compound; space group; system; functional; remark; workfunction [eV]
trigonal Al1 Pd3 Sc2 (10-10) surface; P-3m1; t_film = 3.9 Å; DFT-PBEsol; -; 3.73
W6Ag; -; (110) film, about 8 Å thick ({521} on the underlying cubic axes); vdW-DF2; -; 4.44
Co; -; (0001) film, ca. 10 Å thick, outermost cobalt exchanged for iridium; DFT-r2SCAN; -; 5.30
cubic Cu1 La1 Ru1 Y1 (110) surface; F-43m; t_film = 4.9 Å; vdW-DF3-opt1; -; 2.90
rhombohedral Al1 Ca1 Ga2 Pd4 (10-10) surface; R-3m; t_film = 6.2 Å; DFT-HSE06; -; 3.84
As1 P1; -; Pb_As center in a sheet, substituted fraction x = 1/16; DFT-r2SCAN; doubtful: a missing or small moment may come from starting with too little spin, or none; 5.64
SrLa4Ag5; P4/mmm; (110) surface, 8.0 Å film; HISS; doubtful: the cells may differ in a second way, such as a distortion that only some of them made, so their differences needn't come from the stated change; 2.89
monoclinic Ga2 P1 Sb1 (010) surface; C2/m; t_film = 7.3 Å; DFT-PBEsol; -; 4.58
tetragonal Sb1 Te1 Y2 (110) surface; P4/mmm; t_film = 15.3 Å; DFT-HSE06; -; 3.12
Cu2SiSe4; I-42m; (101) surface, 4.7 Å film; vdW-DF3-opt1; -; 5.78
rhombohedral Lu1 O2 Sc1 (11-20) surface; R-3m; t_film = 6.9 Å; DFT-PBEsol; -; 2.63
rhombohedral Ag2 Cu5 (11-20) surface; R-3m; t_film = 6.7 Å; DFT (LDA); -; 4.71
Be1 Se1; -; As_Se center in a sheet, with 3.12% arsenic; vdW-DF-cx; doubtful; 5.60
tetragonal Si2 Ti1 Zr2 (100) surface; P4/mbm; t_film = 6.8 Å; DFT-PBEsol; -; 3.56
Ba1 Fe1 O5 Sr2; -; (010) film, thickness t ≈ 12 Å (ordered-cell indices), Se substitution at the outermost O sites; DFT-PBEsol; doubtful; 4.15
hexagonal Al1 Ti3 (10-10) surface; P63/mmc; t_film = 4.9 Å; DFT-PBEsol; -; 3.66
In3 Rh2; -; (0001) film, ca. 11 Å thick, outermost indium exchanged for cadmium; DFT-PBEsol; -; 3.99
monoclinic As3 In6 P2 Sb1 (110) surface; P2/m; t_film = 6.9 Å; DFT-PBEsol; -; 4.52
C14 TiZn2 (10-10) surface; -; t_film = 4.3 Å; DFT-PBEsol; -; 4.21
Pd3 Ta1; -; (10-10) film, ~14 Å thick ({10-10} of the parent hexagonal lattice), outermost Pd replaced by Au; HSEsol; -; 4.85
tetragonal Hf4 N4 Nb1 (001) surface; I4/m; t_film = 9.1 Å; DFT-r2SCAN; -; 2.92
rhombohedral Ag1 Al4 Co2 (11-20) surface; R-3m; t_film = 5.6 Å; MS0; doubtful; 4.24
rhombohedral Au1 Ba1 Pd2 (11-20) surface; R-3m; t_film = 9.2 Å; DFT-HSE06; -; 3.42
Ni2 Rh1 Sc3 Sn3; -; (10-10) film, thickness t ≈ 13 Å (ordered-cell indices), Hf substitution at the outermost Sc sites; DFT-HSE06; -; 4.21
Nb3N; Pnma; (100) surface, 8.2 Å film; DFT-HSE06; -; 3.58
monoclinic Ba2 Cu4 Zn5 (001) surface; C2/m; t_film = 6.2 Å; BLYP; -; 1.87
orthorhombic Ge1 Ir1 Sr2 (010) surface; Amm2; t_film = 11.8 Å; DFT-PBEsol; -; 3.05
tetragonal Ba4 In1 O1 (001) surface; I41/a; t_film = 18.0 Å; DFT-PBEsol; -; 2.12
Hf5 In3; -; (110) film, thickness ≈ 11 Å, indexed as {100} in the underlying cubic cell, Sn substituted for the outermost In; DFT-PBEsol; -; 4.00
Ti4Co3Pd; R-3m; (11-20) surface, 6.3 Å film; DFT-r2SCAN; doubtful; 4.08
tetragonal Mo2 Ti1 (110) surface; I4/mmm; t_film = 4.4 Å; r2SCAN+SOC; -; 4.49
Zr2TiNbN4; P-6m2; (11-20) surface, 6.1 Å film; DFT-PBEsol; -; 3.79